{"compound": "PtPdAgGa", "space_group": "P4mm", "method": "DFT (PBEsol)", "Debye temperature derived from elastic moduli [K]": 277.7}
{"compound": "LiZnH3", "space_group": "R-3c", "method": "DFT (PBEsol)", "Debye temperature derived from elastic moduli [K]": 406.0}
{"compound": "Tl2PdHgBr6", "space_group": "C2/m", "method": "DFT (PBEsol)", "Debye temperature derived from elastic moduli [K]": 102.2}
{"compound": "Cd4Hg2S3Se3", "space_group": "Cm", "method": "PET-OMAD-S (machine-learned potential)", "Debye temperature derived from elastic moduli [K]": 174.6}
{"compound": "InAlSe2", "space_group": "P-1", "method": "DFT (r2SCAN)", "Debye temperature derived from elastic moduli [K]": 163.2}
{"compound": "Rb4Se3S", "space_group": "P3m1", "method": "DFT-LDA", "Debye temperature derived from elastic moduli [K]": 160.2}
{"compound": "NaHTe", "space_group": "P21/m", "method": "AM05", "Debye temperature derived from elastic moduli [K]": 150.6}
{"compound": "HfTi2NbN4", "space_group": "Pmm2", "method": "DFT (PBEsol)", "Debye temperature derived from elastic moduli [K]": 665.5}